DFT results

Calculations on the band of the Ge-H stretch of GeH2 bonded to two Si (the lower in wavenumber of 2 such; one mode per cell) at the reacting site before the step Cl* + H* → HCl(g) (with one atom from each of two neighbouring top atoms that aren't dimerised (GeH-Cl and GeH-H); each site atom also has an outer H) on (2×1) Si(001) with H termination everywhere else (supercell cross-section 2.4 nm²) with rev-vdW-DF2 yield a harmonic frequency of 2002 1/cm.